Computed values

ZnAl2Te3Se [P1, triclinic] by r2SCAN+rVV10 and r2SCAN (remark: signs depend on the cell's orientation) → e31 coefficient 0.00 C/m2, e32 coefficient -0.01 C/m2, e33 coefficient 0.01 C/m2, e34 coefficient -0.02 C/m2, e35 coefficient 0.00 C/m2, e36 coefficient 0.08 C/m2